Simulation summary

Fe5GaSn2 in P4/mmm
functional: SevenNet-0 (machine-learned potential)
lowest optical phonon at the zone centre (negative if imaginary): -90.88 cm⁻¹

Ca2Ag in P-62m
functional: PET-OMAD-S (machine-learned potential)
elastic Debye temperature: 208.4 K

CsKTi2O12I2 in C2, +0.8% (001) biaxial strain
functional: HSE06
calculated band gap: 3.78 eV

ZrPt6Cu in P4/mmm
functional: optPBE-vdW
remark: doubtful: it includes the strain energy of another functional's geometry
energy of formation: -0.59 eV/atom

CdZrO3 in R-3c
functional: HSE06+BSE
refractive index at 589 nm with excitons: 2.261

C10H14O4Pt in P-1, pressure: 1.5 GPa
functional: rVV10
remark: doubtful
hole mass (harmonic mean over directions): 1.831 m_e

HfSeS4 in P2/m
functional: rev-vdW-DF2
calculated smallest direct gap: 1.023 eV

In2Hf2O7 in C2/m
functional: HSE06
energy of formation: -2.56 eV/atom

VMnFe4 in F-43m, in the unit cell of VMoFe4
functional: PET-OMat-S (machine-learned potential)
shear modulus (Hill average): 74.04 GPa
Young's modulus (Hill average): 189.0 GPa
elastic constant C11: 218.3 GPa
elastic constant C12: 102.1 GPa
elastic constant C44: 87.08 GPa
Poisson's ratio (Hill average): 0.276

vacancy-ordered double perovskite Rb2PtCl6 in Fm-3m, +0.5% (001) biaxial strain
functional: MS-PBEl
remark: doubtful: the result may have an error that comes from the set-up or the analysis
mean electron mass: 0.79 m_e

PdCuAuIn in Pmmm, at 4.5 GPa
functional: vdW-DF-C09
density of states within about 0.2 eV of the Fermi level: 0.369 states/eV per atom
mean Fermi velocity: 7.610 10⁵ m/s

FeSbTe in P2_1/c, +2.25% strain applied along the [100] axis
functional: revPBE0
calculated smallest direct gap: 1.567 eV